Relaxed structures from a DFT study of these cases:
- an As dangling bond (backed by three Ga) with added F near the interface of HfO2 on GaAs(110)
- an As dangling bond (backed by three Ga) near the interface of HfO2 on GaAs(110)

They can include metastable forms and reference structures, such as a clean host or a free molecule. Learned potentials proposed many of the starting structures, and made any amorphous part.

A periodic cell (As48FGa48H4Hf39O78, net moment 1 μB), relaxed in r2SCAN:
218
Lattice="11.3358 0 0 0 12.0234 0 -0.0142 0.5917 27.5038" pbc="T T T"
Ga 8.218 2.263 0.102
As 1.256 0.104 0.297
As 6.904 4.366 0.283
Ga 2.842 2.043 0.43
As 1.331 4.035 0.426
Ga 8.698 10.374 0.477
Ga 8.505 6.16 0.627
As 7.345 8.317 0.646
Ga 2.663 10.149 0.573
As 1.297 8.074 0.711
Ga 2.633 6.022 0.795
Ga 5.859 0.178 2.182
As 9.821 2.169 2.188
Ga 0.026 0.22 2.399
As 4.305 2.107 2.41
Ga 5.674 4.156 2.414
As 4.32 10.235 2.362
Ga 11.316 4.077 2.452
As 4.337 6.193 2.49
Ga 5.707 8.23 2.497
As 9.971 10.24 2.544
As 9.953 6.129 2.559
Ga 11.262 8.185 2.693
As 7.085 0.156 4.332
Ga 8.523 2.141 4.299
As 1.447 0.202 4.415
As 1.477 4.14 4.397
As 7.077 4.132 4.434
Ga 2.886 10.227 4.398
Ga 2.94 2.146 4.453
Ga 8.474 6.137 4.503
Ga 2.886 6.157 4.478
As 1.504 8.181 4.528
As 7.109 8.186 4.492
Ga 8.509 10.207 4.492
As 9.942 2.175 6.327
Ga 5.738 0.146 6.392
Ga 0.039 0.179 6.441
Ga 0.035 4.165 6.379
As 4.264 10.199 6.426
As 10.017 10.152 6.431
As 4.262 2.133 6.49
Ga 5.69 4.12 6.479
As 4.292 6.159 6.49
As 9.941 6.169 6.46
Ga 0.065 8.146 6.498
Ga 5.679 8.185 6.475
Ga 8.509 2.101 8.335
As 7.278 11.997 8.298
As 1.442 4.203 8.378
Ga 8.668 10.054 8.45
Ga 2.84 10.216 8.442
As 1.406 0.193 8.491
Ga 2.85 2.182 8.539
As 7.1 4.146 8.485
Ga 8.503 6.136 8.454
Ga 2.873 6.188 8.502
As 1.448 8.19 8.512
As 7.113 8.168 8.464
F 5.675 1.832 8.842
Ga 5.696 0.321 10.18
As 9.969 2.207 10.328
Ga 0.05 4.199 10.363
Ga 5.644 8.286 10.435
As 4.223 10.312 10.438
Ga 5.569 4.154 10.466
As 9.923 6.187 10.453
As 4.263 6.253 10.529
Ga 0.071 8.131 10.549
As 10.014 10.154 10.515
Ga 0.024 12.214 10.549
As 4.056 2.226 10.678
As 7.238 12.239 12.147
Ga 8.498 2.293 12.255
As 1.461 4.236 12.359
As 7.019 4.213 12.437
Ga 8.367 6.234 12.351
As 7.008 8.265 12.444
Ga 8.541 10.161 12.48
Ga 2.756 10.252 12.47
As 1.462 8.152 12.581
Ga 2.784 2.182 12.739
Ga 2.971 6.17 12.656
As 1.32 12.24 12.683
Ga 5.668 12.124 13.916
As 9.995 2.361 14.222
Ga 11.267 4.546 14.172
As 9.625 6.294 14.417
Ga 11.163 8.225 14.418
As 4.157 10.256 14.401
Ga 5.696 4.181 14.529
Ga 5.645 8.267 14.506
As 4.344 2.089 14.609
Ga 11.075 12.229 14.646
As 9.743 10.202 14.68
As 4.298 6.204 14.754
H 8.92 2.411 15.285
O 1.135 5.087 15.43
O 6.496 11.727 15.578
H 6.595 8.496 15.724
O 7.016 4.146 15.962
O 0.39 8.043 16.312
O 0.063 0.729 16.52
Hf 4.364 11.959 16.616
Hf 8.317 5.637 16.743
Hf 1.55 6.279 16.833
O 8.648 7.916 17.223
O 9.058 3.842 17.313
Hf 10.229 9.086 17.334
O 6.519 6.322 17.433
Hf 7.228 11.632 17.373
O 3.071 1.21 17.472
O 5.848 1.211 17.479
O 2.728 10.773 17.475
Hf 10.381 2.351 17.646
Hf 6.918 2.885 17.622
O 3.227 7.512 17.629
O 8.522 1.332 17.689
O 2.878 4.938 17.705
O 5.373 10.527 17.756
O 8.975 10.681 17.813
O 5.085 3.803 17.853
O 0.22 5.553 18.049
Hf 4.627 5.963 18.012
Hf 1.287 12.207 18.06
O 1.072 2.485 18.201
Hf 3.202 3.042 18.38
Hf 3.703 9.319 18.471
O 0.064 10.439 18.674
O 8.706 5.974 18.751
Hf 7.411 7.594 18.935
O 10.802 0.955 19.136
O 10.628 7.959 19.053
O 5.271 7.782 19.233
O 7.241 11.809 19.485
Hf 10.538 5.953 19.647
Hf 9.315 11.714 19.604
O 7.152 3.241 19.658
O 10.413 3.482 19.678
O 2.151 9.09 19.86
O 7.698 9.297 19.89
O 1.924 0.687 19.986
O 4.338 2.156 20.039
O 4.909 5.247 19.98
O 2.249 3.763 20.051
O 4.204 10.387 20.212
Hf 0.714 2.425 20.437
Hf 0.161 9.175 20.372
Hf 6.277 10.497 20.65
O 7.243 6.838 20.831
Hf 8.773 3.408 20.932
O 8.92 1.266 20.976
Hf 5.524 3.465 20.967
O 0.666 6.398 21.041
O 10.127 10.62 21.087
Hf 3.487 0.601 21.239
O 9.402 5.3 21.233
Hf 5.253 6.808 21.267
O 3.281 7.079 21.448
Hf 2.261 5.176 21.557
O 5.421 12.117 21.618
O 10.043 8.051 21.681
Hf 3.121 9.176 21.737
O 5.287 8.839 21.877
O 0.156 1.291 22.085
O 0.884 3.708 22.113
O 7.213 4.348 22.12
O 4.103 4.292 22.243
O 1.137 8.931 22.232
O 7.533 10.867 22.342
O 2.888 1.879 22.581
Hf 8.173 6.273 22.583
O 3.052 11.069 22.568
O 5.926 2.325 22.708
Hf 9.193 9.584 22.74
Hf 9.661 0.9 22.866
O 9.32 3 22.856
Hf 0.199 7.257 23.063
O 5.865 6.513 23.185
O 7.738 8.276 23.341
O 1.776 5.897 23.38
Hf 6.254 12.281 23.411
O 9.989 6.062 23.618
Hf 0.936 2.427 23.746
O 10.028 11.148 23.8
Hf 5.797 8.656 23.916
O 3.531 8.821 23.935
O 7.908 1.146 24.05
Hf 4.22 3.049 23.961
Hf 7.594 3.191 24.009
O 10.253 8.607 24.182
O 5.533 10.609 24.303
O 4.583 0.964 24.491
O 7.807 5.334 24.485
O 10.707 1.454 24.615
Hf 3.406 11.392 24.559
O 1.716 12.454 24.663
O 2.42 3.221 24.835
O 4.004 5.047 24.786
O 0.178 4.228 24.891
O 5.917 3.536 25.018
Hf 5.814 5.688 25.204
O 0.884 7.282 25.165
Hf 2.03 5.258 25.288
O 0.964 9.882 25.324
Hf 9.813 5.094 25.378
Hf 11.303 11.677 25.398
O 5.68 7.628 25.568
Hf 2.555 8.541 25.664
O 8.815 3.375 25.779
Hf 10.735 8.579 26.086
O 3.422 10.316 26.309
O 3.115 6.771 26.418
O 9.743 6.788 26.566
O 10.014 10.434 26.598
H 3.881 2.617 26.778
H 6.425 8.879 26.957
As 7.041 0.7 27.48

A periodic cell (As48FGa48H4Hf39O78, net moment 1 μB), relaxed in r2SCAN:
218
Lattice="11.3358 0 0 0 12.0234 0 -0.0142 0.5917 27.5038" pbc="T T T"
Ga 8.218 2.268 0.115
As 1.242 0.11 0.302
As 6.892 4.373 0.27
Ga 2.828 2.05 0.442
As 1.318 4.045 0.434
Ga 8.68 10.381 0.482
Ga 8.485 6.169 0.627
As 7.325 8.326 0.647
Ga 2.649 10.155 0.576
As 1.28 8.086 0.714
Ga 2.614 6.035 0.801
Ga 5.84 0.178 2.181
As 9.794 2.181 2.198
Ga -0.001 0.234 2.395
As 4.292 2.126 2.421
Ga 11.286 4.087 2.449
Ga 5.646 4.192 2.385
As 4.297 10.243 2.371
As 4.306 6.225 2.5
Ga 5.697 8.247 2.505
As 9.943 6.154 2.555
As 9.951 10.252 2.554
Ga 11.252 8.203 2.697
As 7.069 0.161 4.316
Ga 8.485 2.169 4.341
As 1.421 0.2 4.412
Ga 2.879 2.163 4.433
As 1.454 4.179 4.392
As 7.073 4.2 4.362
Ga 2.873 10.232 4.416
Ga 2.873 6.191 4.508
Ga 8.465 6.179 4.495
As 7.087 8.213 4.51
Ga 8.487 10.223 4.502
As 1.459 8.211 4.562
As 9.99 2.19 6.324
Ga 5.728 0.243 6.385
Ga 0.051 4.183 6.397
As 4.262 10.238 6.433
Ga 0.042 0.181 6.454
As 4.18 2.163 6.477
F 7.089 2.215 6.48
Ga 5.779 4.019 6.452
As 4.307 6.136 6.492
As 9.92 6.18 6.473
Ga 0.001 8.191 6.535
Ga 5.634 8.192 6.484
As 9.93 10.214 6.498
Ga 8.378 2.175 8.189
As 1.443 4.212 8.406
Ga 2.842 10.203 8.44
As 7.093 12.118 8.422
Ga 2.808 2.166 8.487
As 7.072 4.252 8.53
Ga 2.882 6.191 8.486
Ga 8.509 6.208 8.488
As 1.436 8.19 8.521
As 7.078 8.208 8.476
Ga 8.543 10.162 8.531
As 1.395 12.197 8.514
As 9.921 2.206 10.264
Ga 0.031 4.17 10.379
Ga 5.664 12.168 10.38
As 4.234 2.158 10.485
Ga 5.614 4.192 10.486
As 4.239 6.225 10.543
As 9.931 6.184 10.475
Ga 5.647 8.231 10.47
As 4.179 10.212 10.485
As 9.994 10.163 10.532
Ga 0.059 8.139 10.554
Ga 11.328 12.231 10.558
Ga 8.517 2.278 12.229
As 7.275 12.194 12.232
As 1.508 4.17 12.336
Ga 8.378 6.212 12.375
As 7.03 4.189 12.463
As 7.016 8.235 12.477
Ga 8.562 10.122 12.52
Ga 2.726 10.205 12.508
Ga 2.905 2.13 12.587
As 1.445 8.117 12.595
As 1.355 12.235 12.649
Ga 2.958 6.139 12.671
Ga 5.667 12.101 13.95
As 10.007 2.337 14.207
Ga 11.318 4.492 14.161
As 9.662 6.238 14.423
Ga 11.164 8.191 14.435
As 4.148 10.232 14.42
Ga 5.692 4.156 14.54
Ga 5.638 8.244 14.529
As 4.334 2.068 14.574
Ga 11.119 12.23 14.638
As 9.786 10.196 14.693
As 4.295 6.18 14.765
H 8.946 2.389 15.288
O 1.158 5.064 15.43
O 6.478 11.683 15.609
H 6.58 8.48 15.75
O 7.016 4.131 15.967
O 0.395 8.023 16.327
O 0.072 0.726 16.522
Hf 4.362 11.936 16.631
Hf 8.321 5.623 16.747
Hf 1.552 6.26 16.838
O 8.652 7.903 17.221
O 9.059 3.829 17.317
Hf 10.232 9.074 17.341
O 6.52 6.309 17.437
Hf 7.228 11.623 17.395
O 3.073 1.2 17.476
O 5.846 1.205 17.477
O 2.725 10.76 17.487
Hf 6.917 2.875 17.629
O 3.225 7.498 17.634
O 8.522 1.321 17.695
Hf 10.383 2.341 17.652
O 2.876 4.927 17.721
O 5.367 10.52 17.788
O 8.974 10.668 17.823
O 5.082 3.792 17.854
O 0.215 5.535 18.048
Hf 4.627 5.952 18.016
Hf 1.288 12.198 18.067
O 1.073 2.476 18.21
Hf 3.202 3.03 18.391
Hf 3.697 9.303 18.485
O 0.063 10.429 18.683
O 8.705 5.962 18.754
Hf 7.41 7.583 18.936
O 10.803 0.945 19.141
O 10.624 7.946 19.06
O 5.268 7.771 19.236
O 7.242 11.806 19.5
Hf 10.538 5.939 19.65
Hf 9.317 11.705 19.614
O 7.149 3.231 19.664
O 10.411 3.473 19.683
O 2.146 9.073 19.868
O 7.688 9.289 19.888
O 1.923 0.681 19.993
O 4.337 2.148 20.046
O 4.911 5.238 19.984
O 2.247 3.755 20.061
O 4.192 10.377 20.226
Hf 0.712 2.418 20.446
Hf 0.157 9.161 20.38
Hf 6.269 10.488 20.654
O 7.241 6.831 20.833
Hf 8.77 3.401 20.938
O 8.922 1.259 20.981
Hf 5.522 3.458 20.974
O 0.663 6.394 21.045
O 10.125 10.61 21.095
Hf 3.483 0.594 21.249
O 9.401 5.292 21.237
Hf 5.25 6.8 21.27
O 3.279 7.072 21.454
Hf 2.256 5.171 21.565
O 5.416 12.11 21.623
O 10.036 8.044 21.689
Hf 3.117 9.169 21.749
O 5.284 8.831 21.882
O 0.155 1.285 22.094
O 0.877 3.704 22.12
O 7.21 4.342 22.124
O 4.1 4.288 22.249
O 1.131 8.925 22.241
O 7.525 10.857 22.346
O 2.883 1.875 22.587
Hf 8.17 6.268 22.587
O 3.045 11.064 22.578
O 5.921 2.319 22.712
Hf 9.187 9.579 22.748
Hf 9.658 0.896 22.873
O 9.316 2.995 22.861
Hf 0.193 7.252 23.072
O 5.863 6.508 23.187
O 7.734 8.27 23.346
O 1.77 5.894 23.387
Hf 6.249 12.276 23.416
O 9.985 6.056 23.624
Hf 0.93 2.426 23.756
O 10.021 11.145 23.808
Hf 5.793 8.653 23.92
O 3.526 8.814 23.941
Hf 4.214 3.047 23.967
Hf 7.591 3.187 24.017
O 7.903 1.14 24.054
O 10.247 8.603 24.189
O 5.526 10.605 24.309
O 4.579 0.963 24.497
O 7.804 5.33 24.487
O 10.7 1.452 24.622
Hf 3.4 11.394 24.567
O 1.708 12.454 24.672
O 2.415 3.219 24.842
O 3.998 5.046 24.794
O 0.172 4.226 24.899
O 5.911 3.534 25.02
Hf 5.81 5.686 25.206
O 0.875 7.28 25.173
Hf 2.024 5.256 25.297
O 0.954 9.882 25.329
Hf 9.806 5.093 25.386
Hf 11.295 11.676 25.407
O 5.676 7.625 25.57
Hf 2.545 8.542 25.668
O 8.809 3.374 25.784
Hf 10.723 8.581 26.094
O 3.413 10.317 26.314
O 3.106 6.775 26.426
O 9.73 6.792 26.571
O 10.002 10.435 26.606
H 3.869 2.622 26.79
H 6.399 8.894 26.965
As 7.026 0.711 27.481

A periodic cell (As48FGa48H4Hf39O78, net moment 1 μB), relaxed in r2SCAN:
218
Lattice="11.3358 0 0 0 12.0234 0 -0.0142 0.5917 27.5038" pbc="T T T"
Ga 8.203 2.277 0.097
As 1.242 0.114 0.296
As 6.886 4.376 0.277
Ga 2.825 2.054 0.426
As 1.317 4.048 0.423
Ga 8.687 10.386 0.474
Ga 8.484 6.171 0.617
As 7.332 8.332 0.636
Ga 2.652 10.162 0.569
As 1.282 8.089 0.713
Ga 2.616 6.038 0.793
Ga 5.843 0.195 2.189
As 9.81 2.181 2.176
Ga 0.013 0.231 2.397
As 4.292 2.123 2.405
Ga 11.295 4.099 2.442
Ga 5.645 4.183 2.401
As 4.305 10.248 2.362
As 9.929 6.143 2.55
As 4.324 6.225 2.479
Ga 5.701 8.253 2.488
As 9.95 10.256 2.547
Ga 11.235 8.198 2.686
As 7.082 0.18 4.34
Ga 8.5 2.189 4.275
As 1.419 0.204 4.421
Ga 2.891 2.162 4.417
As 1.494 4.185 4.358
As 7.063 4.162 4.408
Ga 2.83 10.219 4.37
Ga 2.884 6.201 4.47
Ga 8.465 6.164 4.503
As 1.445 8.19 4.543
As 7.091 8.201 4.491
Ga 8.49 10.217 4.5
As 10.019 2.268 6.221
Ga 5.575 0.168 6.269
Ga 0.092 4.246 6.348
Ga 5.691 4.137 6.445
As 4.201 10.164 6.406
Ga 11.327 0.2 6.452
As 4.226 2.179 6.455
As 4.289 6.164 6.487
As 9.928 6.183 6.464
Ga -0.004 8.203 6.527
Ga 5.673 8.185 6.484
As 9.924 10.198 6.48
Ga 8.902 2.316 8.375
As 1.46 4.211 8.387
As 6.735 11.817 8.35
As 1.384 0.192 8.489
F 9.216 0.455 8.475
Ga 2.82 2.168 8.474
As 7.103 4.03 8.457
Ga 8.496 6.087 8.466
Ga 2.874 6.201 8.501
As 7.098 8.105 8.475
As 1.433 8.185 8.511
Ga 8.518 10.14 8.498
Ga 2.808 10.22 8.452
Ga 0.152 4.314 10.437
Ga 5.563 12.168 10.42
As 4.195 2.161 10.502
As 10.095 2.347 10.486
Ga 5.631 4.149 10.453
As 4.266 6.19 10.533
As 9.929 6.203 10.459
Ga 0.04 8.179 10.537
Ga 5.646 8.214 10.453
As 4.143 10.168 10.503
As 9.98 10.183 10.513
Ga -0.004 12.248 10.546
As 7.281 12.209 12.185
Ga 8.485 2.318 12.289
As 1.569 4.21 12.397
Ga 8.383 6.233 12.365
As 7.016 4.219 12.454
As 7.018 8.246 12.46
Ga 8.565 10.134 12.498
Ga 2.705 10.195 12.537
Ga 2.891 2.131 12.612
As 1.437 8.105 12.588
Ga 3.001 6.17 12.693
As 1.354 12.229 12.652
Ga 5.686 12.127 13.931
As 10.009 2.343 14.237
Ga 11.314 4.508 14.171
As 9.655 6.245 14.421
Ga 11.158 8.199 14.427
As 4.171 10.249 14.415
Ga 5.685 4.182 14.542
Ga 5.669 8.275 14.529
As 4.346 2.077 14.576
Ga 11.121 12.229 14.634
As 9.778 10.201 14.687
As 4.319 6.217 14.79
H 8.986 2.397 15.353
O 1.152 5.069 15.447
O 6.501 11.707 15.589
H 6.63 8.516 15.734
O 7.02 4.141 15.961
O 0.394 8.033 16.322
O 0.074 0.73 16.52
Hf 4.363 11.955 16.618
Hf 8.321 5.634 16.745
Hf 1.55 6.275 16.842
O 8.656 7.914 17.22
O 9.055 3.84 17.323
Hf 10.234 9.087 17.333
O 6.523 6.323 17.434
Hf 7.228 11.63 17.382
O 3.075 1.213 17.472
O 5.849 1.214 17.469
O 2.728 10.774 17.477
Hf 10.383 2.35 17.645
Hf 6.919 2.886 17.624
O 3.224 7.514 17.638
O 8.525 1.33 17.699
O 2.879 4.941 17.72
O 5.085 3.803 17.85
O 5.371 10.532 17.77
O 8.973 10.678 17.819
Hf 4.628 5.968 18.008
O 0.218 5.549 18.056
Hf 1.29 12.21 18.062
O 1.074 2.489 18.204
Hf 3.204 3.043 18.385
Hf 3.7 9.32 18.476
O 0.065 10.442 18.675
O 8.706 5.976 18.754
Hf 7.414 7.596 18.933
O 10.805 0.958 19.137
O 10.628 7.961 19.056
O 5.272 7.785 19.233
O 7.24 11.816 19.492
Hf 9.314 11.721 19.604
O 7.149 3.243 19.66
O 10.413 3.484 19.682
Hf 10.537 5.957 19.651
O 2.148 9.092 19.863
O 7.692 9.3 19.891
O 1.925 0.692 19.989
O 4.339 2.158 20.041
O 4.911 5.249 19.981
O 2.249 3.765 20.057
O 4.198 10.391 20.217
Hf 0.713 2.429 20.439
Hf 0.158 9.179 20.373
Hf 6.272 10.501 20.65
O 7.242 6.843 20.83
Hf 8.771 3.412 20.932
O 8.92 1.272 20.977
Hf 5.522 3.471 20.969
O 0.664 6.404 21.045
O 10.124 10.625 21.088
Hf 3.485 0.605 21.242
O 9.401 5.303 21.236
Hf 5.252 6.813 21.263
O 3.28 7.083 21.448
Hf 2.259 5.181 21.559
O 5.418 12.121 21.621
O 10.038 8.055 21.682
Hf 3.118 9.18 21.74
O 5.284 8.844 21.878
O 0.154 1.296 22.087
O 0.882 3.714 22.116
O 7.209 4.353 22.12
O 4.1 4.295 22.246
O 1.133 8.937 22.235
O 7.528 10.871 22.344
O 2.885 1.883 22.584
Hf 8.169 6.278 22.583
O 3.048 11.074 22.572
O 5.924 2.33 22.711
Hf 9.188 9.59 22.739
Hf 9.657 0.907 22.866
O 9.316 3.006 22.857
Hf 0.194 7.263 23.063
O 5.862 6.518 23.183
O 7.735 8.281 23.341
O 1.773 5.906 23.381
Hf 6.252 12.285 23.413
O 9.985 6.068 23.62
Hf 0.932 2.433 23.748
O 10.024 11.154 23.8
Hf 5.794 8.662 23.916
O 3.527 8.825 23.936
Hf 4.215 3.054 23.963
Hf 7.588 3.196 24.006
O 7.904 1.151 24.052
O 10.247 8.614 24.182
O 5.529 10.614 24.307
O 4.581 0.97 24.494
O 7.803 5.338 24.484
O 10.702 1.461 24.617
Hf 3.403 11.4 24.56
O 1.711 12.46 24.667
O 2.415 3.228 24.837
O 3.998 5.054 24.787
O 0.173 4.234 24.891
O 5.912 3.543 25.018
Hf 5.809 5.695 25.199
O 0.874 7.288 25.168
Hf 2.025 5.264 25.288
O 0.955 9.888 25.324
Hf 9.808 5.1 25.377
Hf 11.296 11.684 25.397
O 5.676 7.633 25.567
Hf 2.546 8.549 25.661
O 8.808 3.382 25.782
Hf 10.725 8.587 26.086
O 3.412 10.323 26.309
O 3.106 6.781 26.419
O 9.731 6.796 26.566
O 10.005 10.444 26.599
H 3.872 2.628 26.78
H 6.407 8.9 26.953
As 7.027 0.712 27.488

A periodic cell (As48FGa48H4Hf39O78, net moment 1 μB), relaxed in r2SCAN:
218
Lattice="11.3358 0 0 0 12.0234 0 -0.0142 0.5917 27.5038" pbc="T T T"
Ga 8.209 2.28 0.104
As 1.242 0.121 0.299
As 6.892 4.383 0.28
Ga 2.829 2.058 0.421
As 1.318 4.053 0.425
Ga 8.69 10.393 0.478
Ga 8.488 6.18 0.617
As 7.33 8.339 0.643
Ga 2.655 10.167 0.565
As 1.286 8.094 0.713
Ga 2.619 6.041 0.794
Ga 5.857 0.2 2.197
As 9.811 2.193 2.192
Ga 0.019 0.244 2.406
As 4.295 2.132 2.396
Ga 11.299 4.105 2.449
Ga 5.655 4.187 2.406
As 4.307 10.26 2.353
As 4.315 6.224 2.495
As 9.941 6.157 2.545
Ga 5.694 8.255 2.496
As 9.955 10.27 2.551
Ga 11.244 8.213 2.689
Ga 8.501 2.161 4.295
As 1.432 0.23 4.429
As 7.055 0.191 4.36
Ga 2.912 2.191 4.418
As 1.451 4.181 4.397
As 7.079 4.173 4.41
Ga 2.863 10.238 4.378
Ga 2.856 6.202 4.482
Ga 8.478 6.17 4.494
As 1.452 8.219 4.546
As 7.104 8.21 4.486
Ga 8.482 10.244 4.496
As 9.926 2.218 6.321
Ga -0.004 0.201 6.447
Ga 5.652 0.185 6.428
As 4.265 2.225 6.427
Ga 0.038 4.198 6.404
Ga 5.68 4.194 6.431
As 4.249 10.191 6.38
As 4.266 6.205 6.492
As 9.928 6.199 6.464
Ga 0.026 8.196 6.543
Ga 5.671 8.207 6.464
As 9.941 10.204 6.471
As 7.184 0.181 8.354
Ga 8.546 2.196 8.355
As 1.471 4.179 8.381
As 7.081 4.191 8.45
As 1.341 0.204 8.492
Ga 2.901 2.099 8.476
Ga 2.835 6.202 8.502
Ga 8.497 6.199 8.461
As 1.46 8.241 8.514
As 7.084 8.229 8.476
Ga 8.569 10.193 8.505
Ga 2.905 10.31 8.457
F 4.28 12.189 8.492
Ga 5.531 12.189 10.182
As 9.968 2.234 10.357
Ga 0.074 4.211 10.358
As 4.22 2.229 10.54
Ga 5.635 4.197 10.461
As 4.252 6.22 10.524
As 9.926 6.188 10.453
Ga 0.062 8.145 10.525
Ga 5.654 8.22 10.482
As 4.176 10.158 10.541
As 9.986 10.167 10.532
Ga 0 12.216 10.554
As 7.226 12.184 12.13
Ga 8.471 2.243 12.269
As 1.506 4.188 12.344
As 7.042 4.203 12.446
Ga 8.397 6.216 12.372
As 7.036 8.236 12.474
Ga 2.727 10.187 12.537
Ga 8.546 10.158 12.524
Ga 2.901 2.154 12.618
As 1.437 8.109 12.584
As 1.37 12.238 12.645
Ga 2.973 6.143 12.662
Ga 5.689 12.088 13.921
As 10.007 2.34 14.21
Ga 11.313 4.501 14.165
As 9.664 6.247 14.425
Ga 11.167 8.193 14.429
As 4.162 10.231 14.435
Ga 5.701 4.163 14.529
Ga 5.654 8.244 14.524
As 4.363 2.065 14.573
Ga 11.129 12.236 14.63
As 9.798 10.202 14.687
As 4.303 6.185 14.758
H 8.968 2.384 15.311
O 1.162 5.064 15.432
O 6.501 11.697 15.59
H 6.598 8.476 15.745
O 7.025 4.14 15.958
O 0.403 8.029 16.321
O 0.083 0.736 16.516
Hf 4.374 11.951 16.62
Hf 8.327 5.632 16.743
Hf 1.561 6.268 16.832
O 8.661 7.913 17.217
O 9.064 3.837 17.314
Hf 10.242 9.084 17.333
O 6.529 6.317 17.433
Hf 7.238 11.63 17.381
O 3.082 1.212 17.467
O 5.859 1.212 17.468
O 2.736 10.773 17.482
Hf 10.392 2.35 17.644
Hf 6.927 2.885 17.622
O 3.235 7.508 17.628
O 8.533 1.329 17.693
O 2.887 4.936 17.716
O 5.381 10.531 17.776
O 8.982 10.676 17.818
O 5.093 3.8 17.851
O 0.227 5.546 18.048
Hf 4.636 5.962 18.012
Hf 1.298 12.209 18.06
O 1.082 2.488 18.204
Hf 3.211 3.04 18.385
Hf 3.708 9.315 18.475
O 0.073 10.44 18.674
O 8.714 5.973 18.75
Hf 7.42 7.594 18.931
O 10.812 0.957 19.135
O 10.634 7.957 19.055
O 5.277 7.782 19.231
O 7.25 11.816 19.491
Hf 10.546 5.952 19.646
Hf 9.324 11.719 19.604
O 7.158 3.242 19.659
O 10.42 3.484 19.679
O 2.156 9.085 19.86
O 7.697 9.298 19.887
O 1.932 0.692 19.986
O 4.346 2.157 20.04
O 4.917 5.248 19.98
O 2.256 3.764 20.056
O 4.203 10.388 20.217
Hf 0.72 2.428 20.438
Hf 0.166 9.175 20.372
Hf 6.278 10.501 20.646
O 7.249 6.841 20.828
Hf 8.779 3.413 20.932
O 8.93 1.272 20.975
Hf 5.53 3.469 20.969
O 0.672 6.403 21.042
O 10.133 10.622 21.087
Hf 3.491 0.604 21.242
O 9.409 5.303 21.233
Hf 5.259 6.812 21.264
O 3.287 7.082 21.448
Hf 2.266 5.18 21.559
O 5.424 12.12 21.618
O 10.045 8.054 21.682
Hf 3.125 9.179 21.739
O 5.292 8.842 21.877
O 0.161 1.296 22.087
O 0.886 3.714 22.114
O 7.218 4.353 22.119
O 4.108 4.296 22.245
O 1.14 8.935 22.233
O 7.535 10.871 22.341
O 2.891 1.883 22.583
Hf 8.178 6.278 22.581
O 3.053 11.073 22.57
O 5.931 2.33 22.709
Hf 9.195 9.59 22.738
Hf 9.664 0.907 22.865
O 9.323 3.006 22.856
Hf 0.201 7.263 23.064
O 5.87 6.518 23.183
O 7.741 8.281 23.339
O 1.779 5.906 23.381
Hf 6.258 12.285 23.41
O 9.992 6.067 23.619
Hf 0.937 2.435 23.747
O 10.03 11.155 23.8
Hf 5.801 8.662 23.915
O 3.533 8.824 23.935
Hf 4.222 3.056 23.963
Hf 7.597 3.197 24.009
O 7.911 1.151 24.051
O 10.253 8.614 24.181
O 5.535 10.615 24.304
O 4.588 0.972 24.492
O 7.811 5.34 24.483
O 10.707 1.463 24.616
Hf 3.408 11.404 24.558
O 1.715 12.463 24.669
O 2.421 3.232 24.833
O 4.005 5.057 24.789
O 0.179 4.236 24.892
O 5.919 3.544 25.017
Hf 5.817 5.696 25.2
O 0.881 7.29 25.167
Hf 2.031 5.267 25.288
O 0.959 9.891 25.325
Hf 9.814 5.103 25.38
Hf 11.3 11.687 25.399
O 5.685 7.635 25.566
Hf 2.551 8.552 25.66
O 8.814 3.386 25.784
Hf 10.729 8.591 26.086
O 3.416 10.327 26.306
O 3.112 6.785 26.421
O 9.734 6.802 26.565
O 10.007 10.445 26.6
H 3.87 2.628 26.77
H 6.408 8.914 26.956
As 7.03 0.719 27.487
